Computed values

At the r2SCAN+U level, Np₂Rb₂O₇ (#74) shows a magnetic moment of 0.00 μ_B/atom.
At the DFT-r2SCAN level, W₃U₂Si₄ (#14) shows a per-atom electron population of the occupied Si(3p) states of 2.6 and a barycentre of the filled part of the Si 3p band referenced to the Fermi energy of -3.84 eV.
According to r2SCAN+U, Tl4HgPu3O12 (C2/m) has a per-atom electron population of the occupied Pu(6d) states of 1.7, a Pu 6d-band center vs. VBM (occupied states) of -4.26 eV, a per-atom electron population of the occupied Pu(5f) states of 4.8, a Pu 5f-band center vs. VBM (occupied states) of -2.29 eV, a per-atom electron population of the occupied O(2p) states of 4.5 and an O 2p-band center vs. VBM (occupied states) of -2.75 eV.
At the DFT-HSE06 level, orthorhombic lithium hexafluorovanadate(III) shows a calculated smallest direct band-gap energy Eg,dir of 3.69 eV.
According to r2SCAN+rVV10, C28H18Cl6 (P-1) has an energy above the ground-state hull of 193 meV/atom, a cohesive energy of the solid of 5.14 eV/atom and a mass per unit volume of 1.59 g/cc.
According to DFT-r2SCAN, Ga₂Pd₂Sr (#129) has an ωp of 4.94 eV, a Fermi-surface rms average of vF of 6.25 ×10⁵ m/s, a ρ0 × λ of 13.3 ×10⁻¹⁶ Ω m², a min. plasma freq. of 3.45 eV, a largest intraband plasma frequency of 5.54 eV and a resistivity–mean free path product along the best axis of 10.4 ×10⁻¹⁶ Ω m².
At the DFT-r2SCAN level, ZnCuPdTi (#216) shows an imaginary dielectric function ε2 (interband only) at 0.5 eV of 51, an imaginary dielectric function ε2 (interband only) at 0.75 eV of 55, an imaginary dielectric function ε2 (interband only) at 1 eV of 29, an imaginary dielectric function ε2 (interband only) at 1.25 eV of 18, an imaginary dielectric function ε2 (interband only) at 1.5 eV of 20 and an imaginary dielectric function ε2 (interband only) at 2 eV of 15.
According to DFT-r2SCAN, Au₂RhMg (#123) has a R(450 nm) of 54 %, a R(550 nm) of 57 %, a R(633 nm) of 58 % and a R(650 nm) of 58 %.
According to r2SCAN+U+rVV10, CoCuRb₂Br₆ (#2) has a local magnetic moment on Cu of -0.43 μB and a local magnetic moment on Co of 2.58 μB.
According to DFT-r2SCAN, HfZrCuSi4 (Cmcm) has a stiffness matrix element C44 of 120 GPa, a stiffness matrix element C55 of 127 GPa and a stiffness matrix element C66 of 118 GPa.
According to r2SCAN+rVV10, MgCl₂·2H₂O (#12) has a hole effective mass mh* at 31° from [100] of 0.85 mₑ, an effective mass of holes at 31° to the ab-plane normal of 2.8 mₑ and a hole effective mass along b of 14 mₑ.
At the DFT-r2SCAN level, CrAu8 (I4/mmm) shows an ε′(633 nm) of -11 and an Im(ε) at 633 nm of 9.1.
At the r2SCAN+rVV10 level, KAs4O6Cl (P6/mmm) shows a me* of 1.20 mₑ.
At the DFT-r2SCAN level, CuCo₄La (#187) shows a Cu NQCC (absolute value) of 28.2 MHz and a highest ν_NQR(Cu) of 14.1 MHz.
According to DFT-r2SCAN, Co₆ScP₄ (#187) (remark: metallic, and in good metals electrons carry most of the heat) has a K/G of 1.95, a longitudinal wave speed cL of 7.22 km s⁻¹, a transverse sound velocity of 3.99 km s⁻¹, an average acoustic velocity of 4.44 km s⁻¹, a ΘD of 590 K and a lower limit of lattice thermal conductivity of 1.7 W/m-K.
According to DFT-r2SCAN, TcPaPO (#129) has a per-atom electron population of the occupied P(3p) states of 3.4, a barycentre of the filled part of the P 3p band referenced to the Fermi energy of -4.52 eV, a per-atom electron population of the occupied O(2p) states of 4.6 and a barycentre of the filled part of the O 2p band referenced to the Fermi energy of -5.98 eV.
According to DFT-r2SCAN, CsHS2O7 (P-1) has a pressure derivative of the band gap of 119 meV/GPa, a calculated change in band gap per unit volumetric strain of -1.37 eV, a calculated derivative of the smallest direct gap with respect to ln V of -1.37 eV and a bulk modulus under hydrostatic loading of 11.5 GPa.
At the DFT-r2SCAN level, AgAc₂SbO₆ (#12) shows a calculated bandgap of 1.75 eV.
At the r2SCAN shifted to the HSE06 gap level, NaGaGe2O6 (C2/c) shows a direct absorption edge (α = 1 μm⁻¹) of 5.14 eV, a calculated excess of the optical onset over the energy gap of 0.34 eV, a direct absorption edge (α = 10 μm⁻¹) of 5.84 eV, an absorption coefficient at 589 nm from direct transitions of 0.00 per μm and an ideal solar cell efficiency for a 0.5 μm thick absorber with direct absorption only of 0.0 %.
At the DFT-r2SCAN level, Al₃VTi₂ (#65) shows a shear modulus of 73.8 GPa, a Young's modulus (Y) of 182 GPa, a Poisson ratio of 0.23, a mass per unit volume of 4.03 g/cc, a bulk modulus under hydrostatic loading of 113 GPa and a universal elastic anisotropy index of 2.0.
According to DFT-r2SCAN, Ca2Zn3Ga4Sn (P-4m2) has a shear modulus of 36.8 GPa, a Young's modulus (Y) of 91.9 GPa, a Poisson ratio of 0.25, a mass per unit volume of 5.60 g/cc, a bulk modulus under hydrostatic loading of 60.9 GPa and a universal elastic anisotropy index of 0.15.
At the r2SCAN+rVV10 level, PaRb₂I₆ (#225) shows an average volume per atom of 45.5 Å^3/atom.
According to r2SCAN+rVV10, Pu₂CeCs₃Se₆ (#12) has a nearest-neighbour Pu–Se distance of 2.95 Å, a nearest-neighbour Ce–Se distance of 2.99 Å and a nearest-neighbour Cs–Se distance of 3.58 Å.
At the DFT-r2SCAN level, Ga₄Pt₂Zr₃ (#12) shows an imaginary dielectric function ε2 (interband only) at 0.5 eV of 37, an imaginary dielectric function ε2 (interband only) at 0.75 eV of 37, an imaginary dielectric function ε2 (interband only) at 1 eV of 36, an imaginary dielectric function ε2 (interband only) at 1.25 eV of 31, an imaginary dielectric function ε2 (interband only) at 1.5 eV of 30 and an imaginary dielectric function ε2 (interband only) at 2 eV of 19.